Simulation summary

According to r2SCAN+U, Mn3Rb2O4(010) surface [No. 15] (terminated by 2 Rb (out of Rb2Mn2O2), with 2 O, Mn2O2 (out of Rb2Mn2O2) and Mn beneath) (remark: The ionisation energy lies outside the usual range, so it may be wrong) has a local moment on the manganese atoms nearest the surface of 3.75 μB. At the r2SCAN level, Nb2Cu3O8(112) surface [No. 2] (O-terminated, with O beneath) shows a local moment on the copper atoms nearest the surface of 0.63 μB. At the r2SCAN level, monoclinic CuF2(11-1) surface (F-terminated, with F and 2 Cu beneath) shows a local moment on the copper atoms nearest the surface of 0.74 μB. At the r2SCAN level, B2 GaCo(110) surface [No. 221] (GaCo-terminated, with GaCo beneath) shows a local moment on the cobalt atoms nearest the surface of 1.35 μB. At the r2SCAN level, Fe6Si(0001) surface [No. 166] (terminated by half a plane of Si, with Fe beneath) shows a local moment on the iron atoms nearest the surface of 2.91 μB. At the r2SCAN+U level, CoCuF4(110) surface [No. 65] (terminated by half a plane of Cu, with F beneath) shows a local moment on the copper atoms nearest the surface of 0.73 μB and a local moment on the cobalt atoms nearest the surface of 2.62 μB. At the r2SCAN level, RhYb(111) surface [No. 221] (terminated by half a plane of Rh, with Yb beneath) shows a local moment on the ytterbium atoms nearest the surface of 0.40 μB. According to r2SCAN, Ba2CuB2O6(001) surface [No. 12] (Ba-terminated, with 2 O beneath) has a local moment on the copper atoms nearest the surface of 0.62 μB. At the r2SCAN level, Zn3Ce(100) surface [No. 62] (Zn-terminated, with Zn and CeZn beneath) shows a local moment on the cerium atoms nearest the surface of 1.07 μB. At the r2SCAN+U level, Ti2In3FeO10(101) surface [No. 4] (O-terminated, with O and TiO2 beneath) shows a local moment on the iron atoms nearest the surface of 3.79 μB. According to r2SCAN, C15 Ni2Pu(100) surface (terminated by half a plane of Ni, with Pu beneath) has a local moment on the plutonium atoms nearest the surface of 4.93 μB. According to r2SCAN, the (100) surface of Cr3Pt [Pm-3n] (ending in half a plane of Cr over Cr2Pt) has a local moment on the chromium atoms nearest the surface of 3.53 μB. According to r2SCAN+U+rVV10, TiOCl(001) surface [No. 59] (Cl-terminated, with Ti beneath) has a local moment on the titanium atoms nearest the surface of 0.68 μB. At the r2SCAN level, the (10-11) surface of YCo4B [P6/mmm] (ending in half a plane of Y over Co) shows a local moment on the cobalt atoms nearest the surface of 1.90 μB. According to r2SCAN, Ruddlesden-Popper Fe2Sr3O7(103) surface (O-terminated, with half a plane of Sr and FeO beneath) has a local moment on the iron atoms nearest the surface of 2.92 μB. At the r2SCAN level, ZnCo8(301) surface [No. 139] (ZnCo8-terminated, with ZnCo8 beneath) shows a local moment on the cobalt atoms nearest the surface of 1.99 μB. At the r2SCAN+U level, Fe2Cu2Ge4O13(001) surface [No. 11] (terminated by 2 O, with Ge beneath) shows a local moment on the iron atoms nearest the surface of 3.67 μB and a local moment on the copper atoms nearest the surface of 0.67 μB. According to r2SCAN+U, MnFeO4B(110) surface [No. 62] (terminated by half a plane of O, with B beneath) has a local moment on the iron atoms nearest the surface of 3.36 μB, a local moment on the manganese atoms nearest the surface of 3.98 μB and a local moment on the oxygen atoms nearest the surface of 0.05 μB. At the r2SCAN level, AlHfCo2(110) surface [No. 225] (AlHfCo2-terminated, with AlHfCo2 beneath) shows a local moment on the cobalt atoms nearest the surface of 1.35 μB. At the r2SCAN+U level, NiAgF3(130) surface [No. 63] (Ag-terminated, with F beneath) shows a local moment on the nickel atoms nearest the surface of 1.71 μB. According to r2SCAN, GaMnY3S7(10-10) surface [No. 173] (terminated by half a plane of Mn, with S beneath) has a local moment on the manganese atoms nearest the surface of 3.94 μB. At the r2SCAN level, Mn2BaP2(001) surface [No. 139] (terminated by half a plane of Ba, with P beneath) (remark: The ionisation energy lies outside the usual range, so it may be wrong) shows a local moment on the manganese atoms nearest the surface of 3.70 μB. At the r2SCAN+rVV10 level, Fe2La2I(0001) surface [No. 194] (terminated by half a plane of I, with La beneath) shows a local moment on the iron atoms nearest the surface of 2.31 μB. At the r2SCAN level, AgCsF3(101) surface [No. 140] (terminated by half a plane of CsF, with F beneath) shows a local moment on the silver atoms nearest the surface of 0.27 μB. At the r2SCAN level, the (0001) surface of Cu2NiMn3O8 [R-3m] (ending in half a plane of Ni over Cu) shows a local moment on the nickel atoms nearest the surface of 1.31 μB and a local moment on the manganese atoms nearest the surface of 2.59 μB. At the r2SCAN level, Ru3Sr2O8(100) surface [No. 12] (Sr-terminated, with 4 O beneath) (remark: The ionisation energy lies outside the usual range, so it may be wrong) shows a local moment on the ruthenium atoms nearest the surface of 1.03 μB. According to r2SCAN, Al2NiCo(001) surface [No. 123] (terminated by half a plane of Ni, with Al beneath) has a local moment on the cobalt atoms nearest the surface of 0.79 μB. According to r2SCAN+U, Ni3Mo2O11Se(100) surface [No. 2] (O-terminated, with Ni, O, O and MoO beneath) has a local moment on the nickel atoms nearest the surface of 1.63 μB. According to r2SCAN+U, the (0001) surface of mikasaite (Fe2S3O12) (Fe-terminated, with 3 O beneath) has a local moment on the iron atoms nearest the surface of 3.65 μB. According to r2SCAN, Pt2Ni5(100) surface [No. 12] (terminated by half a plane of Ni, with Ni and Ni beneath) has a local moment on the nickel atoms nearest the surface of 1.01 μB and a local moment on the platinum atoms nearest the surface of 0.34 μB. According to r2SCAN, Fe2HoGe2(103) surface [No. 139] (Fe-terminated, with Ge beneath) (remark: 4f moments left out) has a local moment on the iron atoms nearest the surface of 2.71 μB. According to r2SCAN+U, MnSrSeO6(11-20) surface [No. 149] (O-terminated, with O and O beneath) has a local moment on the manganese atoms nearest the surface of 2.33 μB.